First-principles data

PbSbAsO6 (P312) by r2SCAN meta-GGA => m_h* (harmonic average over directions) 0.639 m_e, mixing energy relative to PbAs2O6 and PbSb2O6 in the P-31m structure 15.01 meV/atom
SiCO4 (Cc, no. 9) by PBE+D3 => conduction-band effective mass 0.58 m_e
KCdSb (P4/nmm) by RPBE => atomic volume 35 A^3/atom
Y2InGa3N6 (P31m, no. 157) by HSE06@PBE => calculated bandgap 2.1 eV
GaAlAsSb (P3m1) by PET-OMat-S+D3(BJ) (machine-learned potential) => formation energy -0.2 eV per atom
MgPb4SnSe4S2 (P2/m) by DFT (PBE) (remark: doubtful: the cell and its end members may not have kept one structure) => mixing energy relative to MgPb4SnS6 and MgPb4SnSe6 in the P2/m structure 9.575 meV/atom
LiCoSc2 (Fm-3m, no. 225), neutral Sc-on-Li antisite (Sc_Li), vs. pure elements, 32 atoms/cell by PET-OMat-S (machine-learned potential) => E_form 0.9 eV
Ge2STe (Pm, no. 6), neutral Te vacancy (V_Te), vs. pure elements, 32 atoms/cell by r2SCAN+SOC (remark: doubtful: it includes the strain energy of another functional's geometry) => E_form 1.2 eV
Li2AgSb (F-43m, no. 216) by LAK => calculated bandgap 0.7 eV
rhombohedral GeSe(11-20) slab, 3.9 Å thin film by DFT (PBE) (remark: doubtful: it includes the strain energy of another functional's geometry) => specific surface energy 0.2 J m-2
ZnCdO2(110) slab (P4/mmm, no. 123), 6.9 Å thin film by r2SCAN meta-GGA => electron affinity 4.4 eV
BaTiSe2H2 (Pmm2, no. 25), Cl at the Se position (Cl_Se) (6-fold site), 1 out of 8 by DFT (PBE) (remark: doubtful) => cell spin magnetic moment 1 μ_B
ScAlN2(11-20) slab (R3m, no. 160), 6.6 Å thin film by r2SCAN meta-GGA => specific surface energy 1.6 J m-2
Ba3SrZr2O8 (Amm2, no. 38) by rigid-ion Morse (force field) => transverse sound velocity v_t of the polycrystalline aggregate 3.103 km/s, elastic-constant Debye temperature T_D 402.6 K
SnGe4SeTe4 (Cm, no. 8), neutral Te-on-Ge antisite (Te_Ge) (site 3 of 4), vs. pure elements, 30 atoms/cell by PET-OMAD-S (machine-learned potential) (remark: doubtful: it includes the strain energy of another functional's geometry) => E_form 0.9 eV
CsCl (Cmmm, no. 65), S at the Cl position (S_Cl), -3% equibiaxial strain parallel to (110), S doping level 25% by DFT-LDA => lattice parameter along the a axis 5.453 Å, cell parameter along the b axis 5.748 Å, lattice constant c 3.856 Å, doped-site bond distance d_avg, averaged over the 14 nearest neighbours 3.626 Å, relative change in mean atomic volume 0.128 %